First-principles data

| formula | case | theory | remark | preferred charge state for a Fermi level at the valence band top of amorphous Al$_{2}$O$_{3}$ [e] | thermodynamically stable charge state for E$_{F}$ at the a-Al$_{2}$O$_{3}$ CBM [e] |
|---|---|---|---|---|---|
| O-deficient site (V_O) with added H close to the a-Al$_{2}$O$_{3}$/a-SiO$_{2}$ interface | at a depth of 0.5 Å in amorphous Al$_{2}$O$_{3}$ from interface 2 | HISS | one site in one model; shallow levels aren't counted; the passivant doesn't stay bonded at the defect; includes a wider rearrangement of the stack; probably a metastable form; its depth differs with its charge | 3 | -1 |